Simulation summary

When an O atom (bonded to 2 In, 1 Ga and 1 Zn; 3.26 Å from the defect) at an O vacancy (charge 0; the missing O was bonded to 1 Ga and 3 Zn; nearest metals Zn at 1.7 Å, Zn at 1.8 Å, Ga at 1.8 Å, Zn at 2.6 Å and In at 3.4 Å) in a-InGaZnO4 is calculated with LAK on r2SCAN geometries (remark: such values missed their lab check; a learned potential made the glass; the sign means little, as η is near 1), the ¹⁷O C_Q is -1.02 MHz.